DFT results

Within TPSS, Sr3Ti2SnO9 (P4/mmm) (remark: doubtful) is found to have a hole mass (harmonic mean over directions) of 1.167 m_e.